DFT results

Task: estimate the r2SCAN result for Fe6Al2C (Fm-3m).
Answer: theoretical density 6.42 g cm⁻³, energy relative to competing phases 141 meV atom⁻¹, atomization energy per atom 4.78 eV per atom and electronic DOS g(E_F) 0.59 per eV per atom

Task: estimate the HSEsol result for RbLuCl3 (P6_3/mmc).
Answer: theoretical density 4.30 g cm⁻³ and energy relative to competing phases 191 meV atom⁻¹

Q: What does r2SCAN give for Co4PdS5 (I-4)?
A: The theoretical density is 4.73 g cm⁻³, the energy relative to competing phases is 98 meV atom⁻¹, the atomization energy per atom is 4.18 eV per atom and the electronic DOS g(E_F) is 0.66 per eV per atom.

Q: What does r2SCAN give for ordered In0.4Ga0.6N (P2_1)?
A: The theoretical density is 6.56 g cm⁻³, the energy relative to competing phases is 19 meV atom⁻¹ and the atomization energy per atom is 4.14 eV per atom.

Q: What does r2SCAN give for Sr2LaSi (I4/mmm)?
A: The theoretical density is 3.66 g cm⁻³, the energy relative to competing phases is 196 meV atom⁻¹, the atomization energy per atom is 3.27 eV per atom and the electronic DOS g(E_F) is 0.76 per eV per atom.

Task: estimate the r2SCAN+rVV10 result for Pt3GeSe5 (Cm).
Answer: theoretical density 9.70 g cm⁻³, energy relative to competing phases 87 meV atom⁻¹, atomization energy per atom 4.41 eV per atom and electronic DOS g(E_F) 0.28 per eV per atom

Task: estimate the r2SCAN+rVV10 result for AlVSeS3 (P21/m).
Answer: theoretical density 3.19 g cm⁻³, energy relative to competing phases 191 meV atom⁻¹ and atomization energy per atom 4.29 eV per atom

Task: estimate the r2SCAN result for Ta2O3 (P4/m).
Answer: theoretical density 11.29 g cm⁻³, energy relative to competing phases 85 meV atom⁻¹, atomization energy per atom 7.42 eV per atom and electronic DOS g(E_F) 0.19 per eV per atom